At the PBEsol level, wurtzite AlN co-doped with Sr (25% of cation sites) and Ge (25% of cation sites) (stress-free, one quasi-random Al24Sr12Ge12N48 cell) (remark: the same calculation in r2SCAN+rVV10 missed its lab check) shows an ordinary component of the high-frequency dielectric tensor, E ⊥ c of 5.70 and an ε∞,∥ of 5.80.